Computed values

Compound & Symmetry & System & experiment & Functional & Remark & Result \\
\hline
cubic V$_{3}$Si & - & vanadium-site chromium, dopant: Cr, 16.7% & - & DFT-r2SCAN & - & N(E) within ~0.4 eV of E$_{F}$ 1.053 states/eV per atom \\
CdHg2S3 & I-4m2 & (100) surface, 6.2 Å film & - & MACE-MPA-0+D3(BJ) (machine-learned potential) & - & γ$_{surf}$ 0.44 J/m^2 \\
Ti$_{2}$AlC & R3m & - & Ti2AlC (MAX phase): band gap 0 eV (metallic, no gap) & DFT-HSE06 & - & calculated bandgap 0.00 eV \\
KBaSb & P31m & neutral Ba interstitial, 27-atom cell, from the pure elements & - & DFT (LDA) & doubtful: it includes the strain energy of another functional's geometry & formation enthalpy 0.95 eV \\
Sn$_{2}$Ge$_{11}$Si$_{3}$ & Pm & neutral missing germanium atom (site 2 of 11), 32-atom simulation cell, with respect to the elemental phases & - & DFT-PBEsol & doubtful: a label or description may not fit the structure that was computed & formation enthalpy 1.43 eV \\
WRh$_{3}$ & I4/mmm & (100) surface plane, 7.6 Å thick film & - & SOGGA & - & N(E) within ~0.2 eV of E$_{F}$ 1.027 states/eV per atom \\
Ga$_{4}$AlP$_{3}$Sb$_{2}$ & Cm & - & - & HSEsol+SOC & - & electron effective mass m* 0.24 mₑ \\
D019 MoIr$_{3}$ & - & iridium-site titanium, sublattice concentration 1/18 & - & HSE12s+SOC & - & N(E) within ~0.4 eV of E$_{F}$ 0.557 states/eV per atom \\
Hf$_{2}$Ni$_{3}$Cu$_{4}$ & C2/m & - & - & DFT-PBEsol & - & N(E) within ~0.4 eV of E$_{F}$ 0.529 states/eV per atom \\
MnFe$_{2}$Co$_{3}$ & Cmmm & (010) surface plane, 12.0 Å thick film & - & DFT-r2SCAN & - & total magnetic moment per atom 2.49 μB/atom \\
chalcopyrite CuAlS$_{2}$ & - & aluminum-site lead, sublattice concentration 1/8 & - & DFT-r2SCAN & - & substitution energy 3.26 eV \\
H-phase Ti$_{2}$AlN & - & titanium-site sodium, sublattice concentration 1/16 & - & DFT-r2SCAN & - & substitution energy 3.38 eV \\
Pd$_{11}$In$_{5}$ & P2/m & neutral missing palladium atom (site 6 of 7), 32-site supercell & - & SCAN+rVV10 & - & N(E) within ~0.4 eV of E$_{F}$ 0.341 states/eV per atom \\
Ca2RuAg3O6 & C2/m & Cd substituting for Ag (3-fold site), 1 in 9 & - & DFT-HSE06 & not the ground state; doubtful: the k-mesh, or the interpolation on it, may be too coarse & calculated largest E$_{g}$ near the Fermi energy 0.860 eV; calculated energy gap between occupied and unoccupied states 0.134 eV \\
Sr$_{2}$GeAsSb & P-1 & - & - & r2SCAN+D3(BJ)-ATM & - & N(E) within ~0.2 eV of E$_{F}$ 0.118 states/eV per atom \\
NbPO$_{5}$ & P4/nmm & niobium-site tin, sublattice concentration 1/4 & - & DFT (LDA) & doubtful: it includes the strain energy of another functional's geometry & substitution energy 6.67 eV \\
Ti$_{5}$Ir$_{3}$ & P4/mmm & - & - & DFT-PBEsol & - & N(E) within ~0.4 eV of E$_{F}$ 0.770 states/eV per atom \\
ScSbO$_{4}$ & I4$_{1}$md & antimony-site germanium, sublattice concentration 1/4 & - & DFT-PBEsol & - & net magnetic moment of the simulation cell (spin only) 0.924 Bohr magnetons; maximum local spin moment 0.171 Bohr magnetons \\
Co$_{2}$AgCu & I4/mmm & - & - & r2SCAN+rVV10 & - & N(E) within ~0.4 eV of E$_{F}$ 0.565 states/eV per atom; spin polarisation in the vicinity of the Fermi level -52.60 %; maximum local spin moment 2.019 Bohr magnetons \\
Nb$_{3}$CrAl$_{2}$C$_{2}$ & P3m1 & neutral missing aluminum atom (12-fold site), 32-site supercell & - & DFT-PBEsol & - & N(E) within ~0.4 eV of E$_{F}$ 0.576 states/eV per atom \\
YSc$_{2}$AlN$_{4}$ & R-3m & neutral aluminum antisite on the yttrium site, 32-atom simulation cell, with respect to the elemental phases & - & DFT (LDA) & doubtful: it includes the strain energy of another functional's geometry & formation enthalpy 2.22 eV \\
L12 Fe$_{3}$Ge & - & germanium-site palladium, sublattice concentration 1/8 & - & DFT-HSE06 & doubtful & net magnetic moment of the simulation cell (spin only) 70.47 Bohr magnetons \\
Mg$_{2}$IrAl$_{3}$ & R-3m & neutral hydrogen interstitial, 24-site supercell & - & DFT-PBEsol & - & N(E) within ~0.4 eV of E$_{F}$ 0.349 states/eV per atom \\
FeRh2Ge & I4/mmm & (100) surface, 4.0 Å film & - & PBEsol+DMFT & - & largest lasting magnetic moment of any d shell in the paramagnetic regime 2.948 Bohr magnetons; largest unscreened (instantaneous) d-shell local moment 3.058 Bohr magnetons \\